H₂O₂ adsorption complex on clean W(110), molecular adsorption, coverage 0.88 nm⁻² / r2SCAN+rVV10 (remark: at best metastable, as a reacted form is lower in r2SCAN+rVV10) / length of the shortest adsorbate-to-surface O-W bond 2.19 angstrom / largest change in O-O bond length on adsorption 0.049 angstrom / maximum adsorption-induced O–H bond length change 0.019 angstrom